Simulation summary

According to HSE06, V_O + F near the interface of a-Al2O3 on a-InGaZnO4 (6.6 Å into the amorphous InGaZnO4 from interface 2) (remark: one site in one model; a lower structure may be missing; not checked against measurements) has an E_bind of F (isolated-atom reference, positive = stable against loss of the atom), E_F at the amorphous InGaZnO4 VBM of 2.33 eV and an E_b(F) at E_F = midgap of a-InGaZnO4 (vs. free F atom, E_b > 0 means bound) of 3.64 eV.

According to HSE06, substitutional Sn on the Ga site plus added F near the a-SiO2/a-InGaZnO4 heterointerface (interface model 2) (2.5 Å into the amorphous InGaZnO4 from interface 1) (remark: one site in one model; includes a wider rearrangement of the stack; not checked against measurements) has a F binding energy at fixed charge state q = +1 (free-atom reference, positive = bound) of -0.82 eV, an E_b(F) at E_F = midgap of a-InGaZnO4 (vs. free F atom, E_b > 0 means bound) of 2.34 eV and a dissociation energy for release of a free F atom, E_F = E_CBM of a-InGaZnO4 of 3.65 eV.